Compound & Case & Method & Remark & E_vac − E_CBM [eV] \\
\hline
BN & S substituting for N (S_{N}) in a sheet, on 1 of 16 sublattice sites & PBEsol & doubtful & 2.51 \\